DFT results

When LiLu2RuO6 (P2_1/c) is calculated with HSE06 hybrid DFT, the shortest distance from Lu to its first shell of neighbours is 2.183 Å and the longest distance from Lu to its first shell of neighbours is 2.797 Å.